Simulation summary

With HSE06 hybrid DFT, we obtain for Pb10TeSSe8 (space group P-1, No. 2) a mixing enthalpy with respect to C2/m Pb5SSe4 and C2/m Pb5TeSe4 of 3.674 meV/atom.